First-principles data

## spinel Ni₂GeO₄, (001) plane strained biaxially by +1.6%, remaining dimensions unchanged
GGA-PBEsol results
net moment: 0.57 μB/atom

## orthorhombic intermetallic MnHg₂Ga₂ (Fmmm)
GGA-PBEsol results
remark: not the ground state
net moment: 0.21 μB/atom